{"formula": "GaAl3Ba2Se8", "sg": "#6", "xc": "r²SCAN", "electron effective mass [m_e]": 0.55}
{"formula": "Zn3AsCl3", "sg": "#6", "xc": "r²SCAN", "electron effective mass [m_e]": 0.26}
{"formula": "CdCuAgGeSe3S", "sg": "#1", "xc": "HSE06", "electron effective mass [m_e]": 0.11}
{"formula": "Ca2SrNAs", "sg": "#123", "xc": "PBEsol", "remark": "doubtful: the gap is so narrow that the bands may be inverted", "electron effective mass [m_e]": 0.11}
{"formula": "PtTiSr2O6", "sg": "#87", "xc": "LAK", "remark": "doubtful", "electron effective mass [m_e]": 0.39}
{"formula": "AgCsPo", "sg": "#129", "xc": "PBEsol", "electron effective mass [m_e]": 0.07}
{"formula": "SrZnSbH", "sg": "P3m1", "xc": "HLE17", "remark": "doubtful", "electron effective mass [m_e]": 0.20}
{"formula": "Zn2SeTe", "sg": "I-42d", "xc": "mBEEF", "electron effective mass [m_e]": 0.12}
{"formula": "ZnC2N2S2", "sg": "#12", "xc": "r²SCAN+rVV10", "electron effective mass [m_e]": 1.16}
{"formula": "Ga2MgGeN4", "sg": "#6", "xc": "PBEsol", "electron effective mass [m_e]": 0.19}
{"formula": "PbCs2Se2O8", "sg": "#166", "xc": "WC", "electron effective mass [m_e]": 0.62}
{"formula": "Si2STeSe2", "sg": "#8", "xc": "r²SCAN+rVV10", "electron effective mass [m_e]": 0.67}